With r²SCAN, we obtain for TiWO₅ (Pmn2₁, orthorhombic) (+1.5% shear deformation between [010] and [100]) a calculated energy band gap of 1.19 eV.